chalcocyanite (copper sulphate) by DFT-PBE => spin magnetic moment of Cu 0.58 μB; vs measured: ordered moment = 0.83 μB (for Cu, 4.2 K)
trippkeite copper(II) metaarsenite by r2SCANh => spin magnetic moment of Cu 0.74 μB
orthorhombic copper metagermanate by hybrid DFT (HSE06) => spin magnetic moment of Cu 0.76 μB
rubidium tetrachlorocuprate(II) (Cmce, No. 64) by HSEsol => spin magnetic moment of Cu 0.64 μB